compound; system; method; remark; result
clean copper (111) surface; "reaction [C5H9O2]* + Ru(tmm)(CO)3 → [C5H9O2]Ru(tmm)(CO)2* + CO (Ru(tmm)(CO)3 = tricarbonyl(trimethylenemethane)ruthenium) at a full inhibitor layer of pivalic acid (bound by tBuCOOH → C5H9O2* + ½ H2; 3.4 per nm²), 1.48 nm² supercell, gas pressure 10 Pa"; transition-state theory on r²SCAN+rVV10; "not checked against measurements; a higher saddle may lie on the way; an unconfirmed saddle; with estimated vibrations"; "log10 of the net rate per site in s⁻¹, ignoring competing reactions (150 °C) -28.8; log10 of the net rate per site in s⁻¹, ignoring competing reactions (250 °C) -23.5; log10 of the net rate per site in s⁻¹, ignoring competing reactions (350 °C) -19.9"
HfO2(-111) (monoclinic, hydroxylated, terminal OH 2.3/nm², bridging OH 2.3/nm²); "reaction MoO2Cl2 → MoO2Cl* + Cl* at a full inhibitor layer of butanethiol (bound by BuSH + OH* → C4H9S* + H2O; 3.8 per nm²), 1.31 nm² supercell, gas pressure 10 Pa"; transition-state theory on ωB97M-V//r²SCAN+rVV10; "not checked against measurements; from a constrained structure, not a true saddle; in the adsorbed product the ligand only bridges to the surface; the product can fall back, so it assumes a further step that takes 1 s; the top may be a constrained point on the way into the layer; the top of the way in, as none of the reaction's own was located; with estimated vibrations"; "log10 of the net rate per site in s⁻¹, ignoring competing reactions (250 °C) -1.7; log10 of the net rate per site in s⁻¹, ignoring competing reactions (400 °C) -4.2; log10 of the net rate per site in s⁻¹, ignoring competing reactions (550 °C) -5.8"
clean rhodium (111) surface; "reaction [C6H6N]* + Ru(tmm)(CO)3 → [C6H6N]Ru(tmm)(CO)2* + CO (Ru(tmm)(CO)3 = tricarbonyl(trimethylenemethane)ruthenium) at a full inhibitor layer of aniline (bound by aniline → C6H6N* + ½ H2; 3.0 per nm²), 0.99 nm² supercell, gas pressure 10 Pa"; transition-state theory on r²SCAN+rVV10; "not checked against measurements; an unconfirmed saddle; r2SCAN+rVV10's magnetism here may be an artefact; with estimated vibrations"; "log10 of the net rate per site in s⁻¹, ignoring competing reactions (150 °C) -17.1; log10 of the net rate per site in s⁻¹, ignoring competing reactions (250 °C) -14.3; log10 of the net rate per site in s⁻¹, ignoring competing reactions (350 °C) -12.4"
clean tungsten (110) surface; "reaction Hf(NMe2)4 → C8H23HfN4* + H* (by C-H scission; Hf(NMe2)4 = tetrakis(dimethylamido)hafnium) at a full inhibitor layer of FC6H4NH2 (bound by FC6H4NH2 → C6H5NF* + ½ H2; 2.7 per nm²), less one molecule per cell,, 1.48 nm² supercell, gas pressure 10 Pa"; transition-state theory on rev-vdW-DF2//r²SCAN+rVV10; "not checked against measurements; assumes that the H is carried off; with estimated vibrations"; "log10 of the net rate per site in s⁻¹, ignoring competing reactions (150 °C) 2.4; log10 of the net rate per site in s⁻¹, ignoring competing reactions (250 °C) 0.6; log10 of the net rate per site in s⁻¹, ignoring competing reactions (350 °C) -0.5"
clean (100)-oriented TiN surface; "reaction [C2H5S2]* + MoCl5 → Cl* + [C2H5S2]MoCl4* at a full inhibitor layer of 1,2-ethanedithiol (bound by ethanedithiol → C2H5S2* + ½ H2; 3.4 per nm²), less one molecule per cell,, 1.78 nm² supercell, gas pressure 10 Pa"; transition-state theory on rev-vdW-DF2//r²SCAN+rVV10; "not checked against measurements; from a constrained structure, not a true saddle; in the adsorbed product the ligand only bridges to the surface; no saddle was found; other bonds change too; the product can fall back, so it assumes a further step that takes 1 s; the reference layer relaxed to a lower form; with estimated vibrations"; "log10 of the net rate per site in s⁻¹, ignoring competing reactions (250 °C) 1.4; log10 of the net rate per site in s⁻¹, ignoring competing reactions (400 °C) 1.1; log10 of the net rate per site in s⁻¹, ignoring competing reactions (550 °C) 0.9"
amorphous WO3 with 4.1 OH per nm² (a model of tungsten's native oxide), carrying the product of O-H* + RuCpEt(CO)2 → O-Ru(C5H5)(CO)2* + C2H6; reaction Ru(C5H5)(CO)2* + H2 → RuH(CO)2* + CpH, 1.46 nm² cell, gas at 10 Pa; transition-state theory on rev-vdW-DF2//r²SCAN+rVV10; "not checked against measurements; a lower path may exist; one patch of a glass that a learned potential made; other bonds change too; the precursor's own reaction is doubtful"; "log10 of the net rate per site in s⁻¹, ignoring competing reactions (150 °C) -16.4; log10 of the net rate per site in s⁻¹, ignoring competing reactions (250 °C) -12.3; log10 of the net rate per site in s⁻¹, ignoring competing reactions (350 °C) -9.5; log10 of the net rate per site in s⁻¹, ignoring competing reactions (450 °C) -7.5"
wurtzite-type CoO(0001) surface with a bridging OH coverage of 5.7 nm⁻² (model of the native oxide of Co); "reaction O-H* + Ru(tmm)(CO)3 → O-Ru(CO)3(tmm·H)* (Ru(tmm)(CO)3 = tricarbonyl(trimethylenemethane)ruthenium) at a full inhibitor layer of ethanol (bound by EtOH + OH* → C2H5O* + H2O; 5.7 per nm²), less one molecule per cell,, 1.40 nm² supercell, gas pressure 10 Pa"; transition-state theory on rev-vdW-DF2//r²SCAN+rVV10; "not checked against measurements; a higher saddle may lie on the way; a product has no bond to the surface, and might desorb; a surface atom is drawn up, over an unknown barrier; from a constrained structure, not a true saddle; other bonds change too; the constraint may raise the top; the product can fall back, so it assumes a further step that takes 1 s; this method nearly closes the oxide's gap; with estimated vibrations"; "log10 of the net rate per site in s⁻¹, ignoring competing reactions (150 °C) -29.7; log10 of the net rate per site in s⁻¹, ignoring competing reactions (250 °C) -26.3; log10 of the net rate per site in s⁻¹, ignoring competing reactions (350 °C) -24.3"
wurtzite-phase ZnO(0001) hydroxylated to a coverage of 5.6 bridge-bonded OH per nm²; "reaction HfCl4 → HfCl3* + Cl* at a full inhibitor layer of butanethiol (bound by BuSH + OH* → C4H9S* + H2O; 5.5 per nm²), 1.44 nm² supercell, gas pressure 10 Pa"; transition-state theory on optB88-vdW//r²SCAN+rVV10; "not checked against measurements; a higher saddle may lie on the way; an unconfirmed saddle; in the adsorbed product the ligand only bridges to the surface; other bonds change too; the polar slab has an unscreened field; the product can fall back, so it assumes a further step that takes 1 s; with estimated vibrations"; "log10 of the net rate per site in s⁻¹, ignoring competing reactions (150 °C) -35.7; log10 of the net rate per site in s⁻¹, ignoring competing reactions (250 °C) -31.5; log10 of the net rate per site in s⁻¹, ignoring competing reactions (350 °C) -28.6"